First-principles data

According to HSE06 on r2SCAN+rVV10 geometries, 2H-stacked WS₂ (P63/mmc) in which arsenic substitutes for 1.56% of the sulfur atoms (impurity density 5.7×10²⁰ cm⁻³) (bulk layered material, ordered neutral dopants, lattice constants fixed at pristine r2SCAN+rVV10 values, SOC neglected) (remark: this method missed its lab check) has an optical effective mass of the valence-band holes of 0.719 mₑ and a bare plasma energy of 1.05 eV.
According to LAK on r2SCAN geometries, boron-doped Si₃Ge (P-4m2) with [B_Si] = 1.5×10²¹ cm⁻³ (4.17% of that sublattice) (ordered alloy, periodic array of neutral dopants, site beside 4 Si, at the undoped r2SCAN lattice, site symmetry -42m, no spin-orbit coupling) (remark: the same calculation in HSE06 missed its lab check; another form is close in energy, and other methods may prefer it) has an optical effective mass of the valence-band holes of 0.391 mₑ and a bare plasma energy of 2.31 eV.
According to TASK on r2SCAN geometries, Al-doped SiGe (F-43m, 7.3×10²⁰ cm⁻³, 3.12% of Ge sites substituted) (atomically ordered alloy, neutral dopants on a regular lattice, r2SCAN cell of the dopant-free crystal, SOC off) (remark: the same calculation in HSE06 missed its lab check) has an optical effective mass of the valence-band holes of 0.298 mₑ and a bare plasma energy of 1.84 eV.
According to HSE06 on r2SCAN geometries, P63mc 4H-SiC with 2.08% Al occupancy of the Si sublattice (1.0×10²¹ cm⁻³) (ordered array of neutral impurities on hexagonal (h) sites, 4 nearest-neighbor C, pure host's r2SCAN lattice, local symmetry 3m, spin-orbit coupling neglected) (remark: this method missed its lab check; another form is close in energy, and other methods may prefer it) has an optical effective mass of the valence-band holes of 1.05 mₑ and a bare plasma energy of 1.15 eV.
At the LAK on r2SCAN geometries level, Ga-doped SiGe (F-43m, 8.7×10²⁰ cm⁻³, 3.7% of Si sites substituted) (atomically ordered alloy, neutral dopants on a regular lattice, r2SCAN cell of the dopant-free crystal, SOC off) (remark: the same calculation in HSE06 missed its lab check) shows an optical effective mass of the valence-band holes of 0.343 mₑ and a bare plasma energy of 1.87 eV.
At the HSE06 on r2SCAN geometries level, P63mc 4H-SiC with 2.78% B occupancy of the Si sublattice (1.3×10²¹ cm⁻³) (ordered array of neutral impurities on hexagonal (h) sites, 4 nearest-neighbor C, pure host's r2SCAN lattice, local symmetry 3m, spin-orbit coupling neglected) (remark: this method missed its lab check; another form is close in energy, and other methods may prefer it) shows an optical effective mass of the valence-band holes of 0.957 mₑ and a bare plasma energy of 1.39 eV.
According to HSE06 on r2SCAN geometries, gallium-doped Si₃Ge (P-4m2) with [Ga_Si] = 1.5×10²¹ cm⁻³ (4.17% of that sublattice) (ordered alloy, periodic array of neutral dopants, site beside 2 Si and 2 Ge, at the undoped r2SCAN lattice, site symmetry mm2, no spin-orbit coupling) (remark: this method missed its lab check; another form is close in energy, and other methods may prefer it) has an optical effective mass of the valence-band holes of 0.366 mₑ and a bare plasma energy of 2.38 eV.
At the HSE06 on r2SCAN geometries level, c-Si (Fd-3m) at a substitutional B doping level of 3.9×10²⁰ cm⁻³ (atomic fraction 0.781%) (regularly spaced neutral dopants, constrained to the pristine r2SCAN cell, no SO coupling) (remark: this method missed its lab check) shows an optical effective mass of the valence-band holes of 0.350 mₑ and a bare plasma energy of 1.24 eV.
According to LAK on r2SCAN geometries, SiGe (F-43m) with B on 3.12% of the Ge sites (7.3×10²⁰ cm⁻³) (ordered alloy, periodic array of neutral dopants, at the undoped r2SCAN lattice, no spin-orbit coupling) (remark: the same calculation in HSE06 missed its lab check) has an optical effective mass of the valence-band holes of 0.338 mₑ and a bare plasma energy of 1.73 eV.
According to TASK on r2SCAN geometries, P63mc 4H-SiC with 2.08% B occupancy of the Si sublattice (1.0×10²¹ cm⁻³) (ordered array of neutral impurities on hexagonal (h) sites, 4 nearest-neighbor C, pure host's r2SCAN lattice, local symmetry 3m, spin-orbit coupling neglected) (remark: the same calculation in HSE06 missed its lab check; another form is close in energy, and other methods may prefer it) has an optical effective mass of the valence-band holes of 1.03 mₑ and a bare plasma energy of 1.16 eV.
At the LAK on r2SCAN geometries level, SiGe (F-43m) with B on 1.56% of the Si sites (3.7×10²⁰ cm⁻³) (ordered alloy, periodic array of neutral dopants, at the undoped r2SCAN lattice, no spin-orbit coupling) (remark: the same calculation in HSE06 missed its lab check) shows an optical effective mass of the valence-band holes of 0.315 mₑ and a bare plasma energy of 1.27 eV.
At the LAK on r2SCAN geometries level, Ga-doped SiGe (F-43m, 8.7×10²⁰ cm⁻³, 3.7% of Ge sites substituted) (atomically ordered alloy, neutral dopants on a regular lattice, r2SCAN cell of the dopant-free crystal, SOC off) (remark: the same calculation in HSE06 missed its lab check) shows an optical effective mass of the valence-band holes of 0.343 mₑ and a bare plasma energy of 1.87 eV.
At the LAK on r2SCAN geometries level, heavily B-doped Si₃Ge (P-4m2) with 6.25% substitution on the Ge sublattice (7.5×10²⁰ cm⁻³) (atomically ordered alloy, neutral dopants on a regular lattice, r2SCAN cell of the dopant-free crystal, SOC off) (remark: the same calculation in HSE06 missed its lab check) shows an optical effective mass of the valence-band holes of 0.362 mₑ and a bare plasma energy of 1.69 eV.
According to TASK on r2SCAN geometries, heavily boron-doped silicon (Fd-3m, 3.12% of sites substituted, 1.5×10²¹ cm⁻³) (regularly spaced neutral dopants, constrained to the pristine r2SCAN cell, no SO coupling) (remark: the same calculation in HSE06 missed its lab check) has an optical effective mass of the valence-band holes of 0.362 mₑ and a bare plasma energy of 2.43 eV.
At the r²SCAN level, a 3C-SiC crystal (F-43m) with 3.0×10²¹ gallium atoms per cubic centimeter incorporated on 6.25% of its silicon sites (regularly spaced neutral dopants, constrained to the pristine r2SCAN cell, no SO coupling) (remark: the same calculation in HSE06 missed its lab check) shows an optical effective mass of the valence-band holes of 0.763 mₑ and a bare plasma energy of 2.34 eV.
At the TASK on r2SCAN geometries level, c-Si (Fd-3m) at a substitutional Al doping level of 9.2×10²⁰ cm⁻³ (atomic fraction 1.85%) (regularly spaced neutral dopants, constrained to the pristine r2SCAN cell, no SO coupling) (remark: the same calculation in HSE06 missed its lab check) shows an optical effective mass of the valence-band holes of 0.350 mₑ and a bare plasma energy of 1.90 eV.
According to HSE06 on r2SCAN geometries, GaN:Be (P63mc, [Be] = 2.7×10²¹ cm⁻³, 6.25% of Ga sites) (regularly spaced neutral dopants, constrained to the pristine r2SCAN cell, no SO coupling) (remark: this method missed its lab check) has an optical effective mass of the valence-band holes of 1.29 mₑ and a bare plasma energy of 1.72 eV.
According to TASK on r2SCAN geometries, Si3Ge (P-4m2) with B on 2.08% of the Si sites (7.5×10²⁰ cm⁻³) (ordered alloy, periodic array of neutral dopants, site beside 4 Si, at the undoped r2SCAN lattice, site symmetry -42m, no spin-orbit coupling) (remark: the same calculation in HSE06 missed its lab check; another form is close in energy, and other methods may prefer it) has an optical effective mass of the valence-band holes of 0.316 mₑ and a bare plasma energy of 1.81 eV.
At the r²SCAN level, c-Si (Fd-3m) at a substitutional Ga doping level of 2.3×10²⁰ cm⁻³ (atomic fraction 0.463%) (regularly spaced neutral dopants, constrained to the pristine r2SCAN cell, no SO coupling) (remark: the same calculation in HSE06 missed its lab check) shows an optical effective mass of the valence-band holes of 0.342 mₑ and a bare plasma energy of 0.961 eV.
At the LAK on r2SCAN geometries level, SiGe (F-43m) at 6.25% Tl occupancy of the Ge site (1.5×10²¹ Tl atoms per cm³) (atomically ordered alloy, neutral dopants on a regular lattice, r2SCAN cell of the dopant-free crystal, SOC off) (remark: the same calculation in HSE06 missed its lab check; the mass is rough, as the band is strongly mixed) shows an optical effective mass of the valence-band holes of 0.368 mₑ and a bare plasma energy of 2.34 eV.
According to TASK on r2SCAN geometries, 4H-SiC (space group P6₃mc) with 1.56% of the Si atoms replaced by Ga (7.6×10²⁰ cm⁻³) (ordered array of neutral impurities on hexagonal (h) sites, 4 nearest-neighbor C, pure host's r2SCAN lattice, local symmetry 3m, spin-orbit coupling neglected) (remark: the same calculation in HSE06 missed its lab check; another form is close in energy, and other methods may prefer it) has an optical effective mass of the valence-band holes of 1.12 mₑ and a bare plasma energy of 0.967 eV.
According to LAK on r2SCAN geometries, Si (Fd-3m) with Al on 0.781% of the Si sites (3.9×10²⁰ cm⁻³) (periodic array of neutral dopants, at the undoped r2SCAN lattice, no spin-orbit coupling) (remark: the same calculation in HSE06 missed its lab check) has an optical effective mass of the valence-band holes of 0.384 mₑ and a bare plasma energy of 1.18 eV.
According to r2SCAN on r2SCAN+rVV10 geometries, 2H-stacked MoTe₂ (P63/mmc) in which tantalum substitutes for 3.12% of the molybdenum atoms (impurity density 4.1×10²⁰ cm⁻³) (bulk layered material, ordered neutral dopants, lattice constants fixed at pristine r2SCAN+rVV10 values, SOC neglected) (remark: the same calculation in HSE06 missed its lab check; the sampled k-points may miss some valleys) has an optical effective mass of the valence-band holes of 1.36 mₑ and a bare plasma energy of 0.642 eV.
At the r2SCAN on r2SCAN+rVV10 geometries level, 2H-stacked WSe₂ (P63/mmc) in which niobium substitutes for 4.17% of the tungsten atoms (impurity density 6.7×10²⁰ cm⁻³) (bulk layered material, ordered neutral dopants, lattice constants fixed at pristine r2SCAN+rVV10 values, SOC neglected) (remark: the same calculation in HSE06 missed its lab check; the sampled k-points may miss some valleys) shows an optical effective mass of the valence-band holes of 0.892 mₑ and a bare plasma energy of 1.02 eV.
According to LAK on r2SCAN geometries, Tl-doped SiGe (F-43m, 3.7×10²⁰ cm⁻³, 1.56% of Ge sites substituted) (atomically ordered alloy, neutral dopants on a regular lattice, r2SCAN cell of the dopant-free crystal, SOC off) (remark: the same calculation in HSE06 missed its lab check) has an optical effective mass of the valence-band holes of 0.346 mₑ and a bare plasma energy of 1.21 eV.
At the LAK on r2SCAN geometries level, heavily gallium-doped silicon (Fd-3m, 3.12% of sites substituted, 1.5×10²¹ cm⁻³) (regularly spaced neutral dopants, constrained to the pristine r2SCAN cell, no SO coupling) (remark: the same calculation in HSE06 missed its lab check) shows an optical effective mass of the valence-band holes of 0.406 mₑ and a bare plasma energy of 2.29 eV.
According to LAK on r2SCAN geometries, aluminum-doped Si₃Ge (P-4m2) with [Al_Ge] = 1.5×10²¹ cm⁻³ (12.5% of that sublattice) (atomically ordered alloy, neutral dopants on a regular lattice, r2SCAN cell of the dopant-free crystal, SOC off) (remark: the same calculation in HSE06 missed its lab check) has an optical effective mass of the valence-band holes of 0.399 mₑ and a bare plasma energy of 2.28 eV.
According to HSE06 on r2SCAN+rVV10 geometries, V-doped 2H-MoS₂ (P63/mmc, 12.5% of Mo sites substituted, 2.3×10²¹ cm⁻³) (bulk layered material, ordered neutral dopants, lattice constants fixed at pristine r2SCAN+rVV10 values, SOC neglected) (remark: this method missed its lab check; the band is ill-defined at some k-points) has an optical effective mass of the valence-band holes of 0.860 mₑ and a bare plasma energy of 1.92 eV.
At the TASK on r2SCAN geometries level, In-doped SiGe (F-43m, 8.7×10²⁰ cm⁻³, 3.7% of Ge sites substituted) (atomically ordered alloy, neutral dopants on a regular lattice, r2SCAN cell of the dopant-free crystal, SOC off) (remark: the same calculation in HSE06 missed its lab check) shows an optical effective mass of the valence-band holes of 0.307 mₑ and a bare plasma energy of 1.97 eV.
According to TASK on r2SCAN geometries, Ga-doped SiGe (F-43m, 3.7×10²⁰ cm⁻³, 1.56% of Ge sites substituted) (atomically ordered alloy, neutral dopants on a regular lattice, r2SCAN cell of the dopant-free crystal, SOC off) (remark: the same calculation in HSE06 missed its lab check) has an optical effective mass of the valence-band holes of 0.277 mₑ and a bare plasma energy of 1.35 eV.
According to r²SCAN, heavily Al-doped Si₃Ge (P-4m2) with 1.04% substitution on the Si sublattice (3.8×10²⁰ cm⁻³) (ordered alloy, periodic array of neutral dopants, site beside 2 Si and 2 Ge, at the undoped r2SCAN lattice, site symmetry mm2, no spin-orbit coupling) (remark: the same calculation in HSE06 missed its lab check; another form is close in energy, and other methods may prefer it) has an optical effective mass of the valence-band holes of 0.335 mₑ and a bare plasma energy of 1.25 eV.
According to LAK on r2SCAN geometries, c-Si (Fd-3m) at a substitutional B doping level of 9.2×10²⁰ cm⁻³ (atomic fraction 1.85%) (regularly spaced neutral dopants, constrained to the pristine r2SCAN cell, no SO coupling) (remark: the same calculation in HSE06 missed its lab check) has an optical effective mass of the valence-band holes of 0.389 mₑ and a bare plasma energy of 1.80 eV.